Computed values

PET-OMAD-S+D3(BJ) (machine-learned potential) run on low cristobalite (SiO2) finished: energy relative to the P213 structure = -6.94 meV/atom
r2SCAN run on CoSi (space group Fm-3m) (remark: doubtful: it includes the strain energy of another functional's geometry) finished: energy relative to the P213 structure = 771.1 meV/atom
MACE-MPA-0 (machine-learned potential) run on FeSi (space group Fm-3m) (remark: not the ground state) finished: energy relative to the P213 structure = 723.5 meV/atom
PET-OMat-S (machine-learned potential) run on NiSi (space group F-43m) finished: energy relative to the P213 structure = 638.2 meV/atom
PBE run on RuSi (space group Fm-3m) finished: energy relative to the P213 structure = 651.5 meV/atom